{"formula": "Ta-Os compound Ta5Os", "sg": "Cmmm", "xc": "r²SCAN", "density of states within about 0.2 eV of the Fermi energy [states/eV per atom]": 0.766}
{"formula": "MoSn2S4Se2", "sg": "C2/m", "case": "-1% biaxial strain in the (001) plane", "xc": "r2SCAN+rVV10", "theoretical band gap [eV]": 0.00}